Task: estimate the SCAN+rVV10 result for a 2D slab of monoclinic Pt3Sn2SeS9 in Cm, monoclinic (2 layers).
Answer: theoretical band gap 1.33 eV